Computed values

r²SCAN+rVV10 gives La8Bi5Sb (space group I-4) a formation energy per atom of -1.2 eV/atom.
r²SCAN+rVV10 gives C6H12ClCuNO5 (space group Cc) a formation energy relative to the convex hull of 194 meV atom⁻¹, an E_coh of 4.34 eV/atom and a mass density of 2.09 g cm⁻³.
DFT (r2SCAN) gives trigonal CaYPt2Ga2 (space group No. 164) a 4p-projected electron count per Ga site in the occupied bands of 2.4 and a centroid of the occupied Ga 4p PDOS (EF = 0) of -2.70 eV.
DFT (r2SCAN) gives cubic LaTi2Al20 (space group No. 227) a volume-specific absorption cross-section σ_abs/V of a small sphere in H₂O (400–700 nm) of 11 μm²/μm³ and a volume-specific absorption cross-section σ_abs/V of a small sphere in H₂O (700–1350 nm) of 2.1 μm²/μm³.
DFT (r2SCAN) predicts that HfNiZn (space group P-62m) has a 5d-projected electron count per Hf site in the occupied bands of 3.4, a centroid of the occupied Hf 5d PDOS (EF = 0) of -2.44 eV, a 3d-projected electron count per Ni site in the occupied bands of 8.9, a centroid of the occupied Ni 3d PDOS (EF = 0) of -2.26 eV, a 3d-projected electron count per Zn site in the occupied bands of 9.9 and a centroid of the occupied Zn 3d PDOS (EF = 0) of -7.29 eV.
r²SCAN+U gives monoclinic CaMo(BO3)2 (space group No. 15) a 4d-projected electron count per Mo site in the occupied bands of 3.7, an occupied Mo 4d band center relative to the valence band maximum of -3.54 eV, a 2p-projected electron count per B site in the occupied bands of 1.0, an occupied B 2p band center relative to the valence band maximum of -5.55 eV, a 2p-projected electron count per O site in the occupied bands of 5.0 and an occupied O 2p band center relative to the valence band maximum of -3.92 eV.
r²SCAN+rVV10 predicts that monoclinic Rb2Li2US4 (space group No. 12) has a magnetic moment per atom of 0.0 μB/atom.
DFT (r2SCAN) gives tetragonal Ti12RhIn3 (space group No. 123) a m(Rh) of -0.08 μ_B.
DFT (r2SCAN) predicts that orthorhombic Ca6MgGa2 (space group No. 71) has a Ga–Ga nearest-neighbor distance of 2.66 Å, a nearest-neighbour bond length d(Ca–Ga) of 3.04 Å, a nearest-neighbour bond length d(Mg–Ga) of 3.04 Å and a nearest-neighbour bond length d(Ca–Mg) of 3.49 Å.
DFT (r2SCAN) gives tetragonal Rb2PuO5 (space group No. 123) a magnitude of the Pu spin magnetic moment with spin-orbit coupling of 1.07 μ_B, a magnitude of the O spin magnetic moment with spin-orbit coupling of 0.06 μ_B and a total ms (with SOC) of 1.73 μB per formula unit.
hybrid DFT (HSE06) predicts that rhombohedral TlNi2S3 (space group No. 166) has a theoretical band gap Eg of 1.2 eV.
r²SCAN+rVV10 shifted to the HSE06 gap gives monoclinic Rb3Bi2PuTe6 (space group No. 12) a theoretical absorption onset relative to the band gap of 0.58 eV, a direct optical absorption onset E_onset at 10 μm⁻¹ of 3.21 eV, an α_direct at λ = 589 nm of 0.00 per μm and a η_max of an ideal 0.5 μm thick solar cell (direct transitions only) of 7.1 %.